## gaseous MoCl2(OMe), name: dichloro(methoxo)molybdenum
ωB97X-D3(BJ) results
net atomic charge of molybdenum in the Hirshfeld scheme: 0.61 e
Hirshfeld charge q(Cl) per atom: -0.24 e
methoxo ligand charge (Hirshfeld): -0.12 e
Hirshfeld ρs(Mo): 2.68
integrated spin density on each Cl atom (Hirshfeld partitioning): 0.11
Hirshfeld spin density on the methoxy group: 0.10

## gaseous Mo(CO)(N2), name: carbonyl(dinitrogen)molybdenum
ωB97X-D3(BJ) results
remark: a ground state's spin is unsure
net atomic charge of molybdenum in the Hirshfeld scheme: 0.17 e
sum of Hirshfeld atomic charges over the CO ligand: -0.18 e
Hirshfeld charge on the dinitrogen ligand: 0.01 e
Hirshfeld ρs(Mo): 3.77
Hirshfeld spin on the bound CO: 0.08
Hirshfeld spin population on the dinitrogen ligand: 0.15